Calculated properties

- lanthanum nickel sulfide (LaNi2S4) (I41/a), FM ordering: DFT (r2SCAN) volume per atom 19.4 Å3/atom